## Au2Zn in Cmc21, on the lattice of Au2Al
WC results
mean density of states in a window of roughly ±0.2 eV centred on EF: 0.301 states/eV per atom

## Ca2Rh3As in R-3m, +0.5% biaxial strain in the (0001) plane
HSE06 hybrid DFT results
mean density of states in a window of roughly ±0.2 eV centred on EF: 0.386 states/eV per atom
strain energy Es: 0.641 meV/atom
mean in-plane stress σ∥ (positive = tensile): 1.032 GPa

## ordered Hf0.5Ti0.5N in Pmmn
r2SCAN meta-GGA results
mean density of states in a window of roughly ±0.2 eV centred on EF: 0.355 states/eV per atom

## TiHfMoSi6 in P2
r2SCAN meta-GGA results
mean density of states in a window of roughly ±0.2 eV centred on EF: 0.248 states/eV per atom

## TaAu in Cmme, at 5 GPa
WC results
mean density of states in a window of roughly ±0.2 eV centred on EF: 0.682 states/eV per atom
Fermi-surface average of vF: 4.939 10⁵ m/s

## ZrAgZn2 in P4/mmm
TM results
mean density of states in a window of roughly ±0.2 eV centred on EF: 0.714 states/eV per atom

## Nb5W3 in P4/mmm
HSE06 hybrid DFT results
mean density of states in a window of roughly ±0.2 eV centred on EF: 0.786 states/eV per atom

## Sc2ZrAlC in P4/mmm
DFT-LDA results
mean density of states in a window of roughly ±0.2 eV centred on EF: 0.386 states/eV per atom